First-principles data

r2SCAN+rVV10 predicts that C₈H₁₀FNO₄ (C2) has a Vzz(N) of 2.68 ×10²¹ V/m², a (Vxx − Vyy)/Vzz at the N site of 0.48, a N quadrupolar coupling magnitude of 1.33 MHz, a highest-frequency N NQR line of 1.15 MHz, a Vzz(F) of 27.6 ×10²¹ V/m² and a (Vxx − Vyy)/Vzz at the F site of 0.01.